We ran DFT (PBEsol) on BVGe2 (R3m) (remark: not the ground state) and found that its magnetic moment per atom is 0.79 μ_B/atom.
We ran DFT (PBE) on Fe2Co2PtNi3 (Pmm2) (-0.8% uniaxial strain along [100]) and found that its magnetic moment per atom is 1.42 μ_B/atom.
When rhombohedral Mn$_{2}$BiSbO$_{6}$ (R3) is calculated with DFT (PBE), the magnetic moment per atom is 0.80 μ_B/atom.
We ran PBE+U on Ba2NiWO6 (Fm-3m) and found that its magnetic moment per atom is 0.20 μ_B/atom.
We ran LAK on orthorhombic BiFe (Cmcm) (remark: not the ground state) and found that its magnetic moment per atom is 0.00 μ_B/atom.
When orthorhombic NiAgF$_{4}$ (Cmmm) is calculated with DFT-LDA, the magnetic moment per atom is 0.21 μ_B/atom.
We ran DFT (PBEsol) on Fe2Co2PtNi (Amm2) (+2.4% biaxial strain in the (010) plane) and found that its magnetic moment per atom is 1.60 μ_B/atom.
We ran DFT (PBEsol) on Ca4Al2Mn2O11 (P4/mmm) (remark: not the ground state) and found that its magnetic moment per atom is 0.32 μ_B/atom.